First-principles data

compound & system & theory & remark & log10 of the forward rate constant in s⁻¹ (200 °C) & log10 of the forward rate constant in s⁻¹ (300 °C) & log10 of the forward rate constant in s⁻¹ (400 °C) & log10 of the backward rate constant in s⁻¹ (300 °C, per site at unit coverages) & log10 of the reaction probability per collision from the gas (300 °C) \\
\hline
reaction Al(iPr-amd)(C2H5)2* → Al(iPr-amd)(C2H5)* + C2H5* on Al/Cu-terminated θ-CuAl2(101) & iPr-amd: N,N'-diisopropylacetamidinate & harmonic transition-state theory on r2SCAN+rVV10//rev-vdW-DF2 & the same calculation in rev-vdW-DF2 missed its lab check on barriers & 10.6 & 10.9 & 11.2 & 1.9 & -0.2 \\